Calculated properties

At the r2SCAN meta-GGA level, FeAl4 (space group Pmmn) shows a largest atomic magnetic moment of 0.89 μ_B, a saturation magnetic polarisation Js of 0.00 T, a magnitude of the spin polarisation of the Fermi-level density of states of 0.00 % and an energy of the lowest non-ferromagnetic order relative to the ferromagnetic state of -11.6 meV per magnetic atom.
According to r2SCAN meta-GGA, ScVGe (space group I4/mmm) has a largest atomic magnetic moment of 1.81 μ_B, a saturation magnetic polarisation Js of 0.00 T, a magnitude of the spin polarisation of the Fermi-level density of states of 0.00 % and an energy of the lowest non-ferromagnetic order relative to the ferromagnetic state of -160 meV per magnetic atom.
At the r2SCAN+U level, LaMnAlO4 (lanthanum manganese aluminum oxide) (space group P1) shows a largest atomic magnetic moment of 4.21 μ_B, a saturation magnetic polarisation Js of 0.00 T and an energy of the lowest non-ferromagnetic order relative to the ferromagnetic state of -75 meV per magnetic atom.
According to r2SCAN meta-GGA, Co3RhSi2 (space group P21/m) has a largest atomic magnetic moment of 1.51 μ_B, a saturation magnetic polarisation Js of 0.55 T, a magnitude of the spin polarisation of the Fermi-level density of states of 57 % and an energy of the lowest non-ferromagnetic order relative to the ferromagnetic state of 10 meV per magnetic atom.
At the r2SCAN meta-GGA level, intermetallic LiMn2RhPt2 (space group P4/mmm) shows a largest atomic magnetic moment of 3.89 μ_B, a saturation magnetic polarisation Js of 0.00 T, a magnitude of the spin polarisation of the Fermi-level density of states of 0.00 % and an energy of the lowest non-ferromagnetic order relative to the ferromagnetic state of -197 meV per magnetic atom.
According to r2SCAN meta-GGA, LaRuH6 (space group P2/c) has a largest atomic magnetic moment of 0.18 μ_B, a saturation magnetic polarisation Js of 0.00 T and a magnitude of the spin polarisation of the Fermi-level density of states of 0.00 %.
At the r2SCAN meta-GGA level, Ti4B2N (space group R-3m) (remark: the magnetic order is undecided) shows a largest atomic magnetic moment of 0.06 μ_B, a saturation magnetic polarisation Js of 0.07 T, a magnitude of the spin polarisation of the Fermi-level density of states of 35 % and an energy of the lowest non-ferromagnetic order relative to the ferromagnetic state of 1 meV per magnetic atom.
According to r2SCAN+U, RhCrSbO6 (space group P4_2nm) has a largest atomic magnetic moment of 2.30 μ_B, a saturation magnetic polarisation Js of 0.24 T and an energy of the lowest non-ferromagnetic order relative to the ferromagnetic state of 39 meV per magnetic atom.
At the r2SCAN meta-GGA level, CuPt2ScO6 (copper platinum scandium oxide) (space group Cmmm) (remark: the magnetic order is undecided) shows a largest atomic magnetic moment of 0.49 μ_B, a saturation magnetic polarisation Js of 0.00 T, a magnitude of the spin polarisation of the Fermi-level density of states of 0.00 % and an energy of the lowest non-ferromagnetic order relative to the ferromagnetic state of -2 meV per magnetic atom.
According to r2SCAN+U, MgFe4V2O12 (magnesium iron vanadium oxide) (space group Cm) has a largest atomic magnetic moment of 3.79 μ_B, a saturation magnetic polarisation Js of 0.00 T and an energy of the lowest non-ferromagnetic order relative to the ferromagnetic state of -209 meV per magnetic atom.
At the r2SCAN meta-GGA level, ZrTiGe2N5 (space group Cmcm) (remark: the magnetic order is undecided) shows a largest atomic magnetic moment of 0.45 μ_B, a saturation magnetic polarisation Js of 0.10 T, a magnitude of the spin polarisation of the Fermi-level density of states of 45 % and an energy of the lowest non-ferromagnetic order relative to the ferromagnetic state of 0.0 meV per magnetic atom.
According to revTPSS, Nb2WMn (space group Fm-3m) (remark: the magnetic order is undecided) has a largest atomic magnetic moment of 0.17 μ_B, a saturation magnetic polarisation Js of 0.02 T, a magnitude of the spin polarisation of the Fermi-level density of states of 3 % and an energy of the lowest non-ferromagnetic order relative to the ferromagnetic state of 0.0 meV per magnetic atom.
According to r2SCAN+rVV10, Ag4WTe4 (silver tungsten telluride) (space group P-43m) has a largest atomic magnetic moment of 1.43 μ_B, a saturation magnetic polarisation Js of 0.09 T, a magnitude of the spin polarisation of the Fermi-level density of states of 100 % and an energy of the lowest non-ferromagnetic order relative to the ferromagnetic state of 49 meV per magnetic atom.
At the r2SCAN meta-GGA level, Gd2Mg2O5 (gadolinium magnesium oxide) (space group P2_1/m) shows a largest atomic magnetic moment of 6.86 μ_B, a saturation magnetic polarisation Js of 0.00 T and an energy of the lowest non-ferromagnetic order relative to the ferromagnetic state of -4 meV per magnetic atom.
At the r2SCAN+U level, CuFeSc2O6 (space group P2/m) shows a largest atomic magnetic moment of 3.96 μ_B, a saturation magnetic polarisation Js of 0.00 T and an energy of the lowest non-ferromagnetic order relative to the ferromagnetic state of -78 meV per magnetic atom.
At the r2SCAN meta-GGA level, intermetallic Mn2PtAl (space group Pm) shows a largest atomic magnetic moment of 3.77 μ_B, a saturation magnetic polarisation Js of 0.00 T, a magnitude of the spin polarisation of the Fermi-level density of states of 0.00 % and an energy of the lowest non-ferromagnetic order relative to the ferromagnetic state of -154 meV per magnetic atom.